NaLiSnSe2 in C2/m by r2SCAN+rVV10 → calculated band gap 1.52 eV
CsTl2InCl4 in P2/m by hybrid DFT (HSE06) → calculated band gap 3.06 eV
TlHg2TcCl8 in P-1 by hybrid DFT (HSE06) → calculated band gap 1.95 eV
LaMnInSe3 in P21/m by hybrid DFT (HSE06) → calculated band gap 1.93 eV
LiTlThTe3 in Cmcm by r2SCAN+rVV10 → calculated band gap 1.67 eV
BaTa2F12 in P1 by DFT (r2SCAN) → calculated band gap 6.42 eV
Hf4AuAlC2 in P-6m2 by DFT (r2SCAN) → calculated band gap 0.00 eV
K2CuCl2F2 in Cmce by hybrid DFT (HSE06) → calculated band gap 3.89 eV
Fr2Ga2As2O7 in Imm2 by hybrid DFT (HSE06) → calculated band gap 4.82 eV
InAl2P3 in Cc by GW (G₀W₀@r2SCAN) → calculated band gap 2.59 eV
K4CaBr6 in R-3c by hybrid DFT (HSE06) → calculated band gap 5.58 eV
RbNaTl2I4 in P2/m by hybrid DFT (HSE06) → calculated band gap 3.45 eV
C11H12Cl2N2OS2 in P-1 by hybrid DFT (HSE06) → calculated band gap 3.96 eV
KPbCeCl6 in P-31c by r2SCAN+U → calculated band gap 2.18 eV
Ca2CeH8 in Immm by hybrid DFT (HSE06) → calculated band gap 2.10 eV
Cs2Ba2TeO6 in C2/m by hybrid DFT (HSE06) → calculated band gap 3.67 eV
Ta3GaC in Cmcm by DFT (r2SCAN) → calculated band gap 0.00 eV
RbPuO3Cl in P21/m by hybrid DFT (HSE06) → calculated band gap 2.81 eV
tantalum oxide phosphate (TaO(PO4)) in P4/n by hybrid DFT (HSE06) → calculated band gap 5.55 eV
RaSr2Bi2 in P-3m1 by hybrid DFT (HSE06) → calculated band gap 1.29 eV
ErHO in F-43m by DFT (r2SCAN) (remark: 4f levels left out) → calculated band gap 4.25 eV
CeInCl4 in C2/c by hybrid DFT (HSE06) → calculated band gap 4.07 eV
LaYbS3 in Pnma by hybrid DFT (HSE06) → calculated band gap 2.08 eV
C14H16N2O3S in Pc by hybrid DFT (HSE06) → calculated band gap 3.19 eV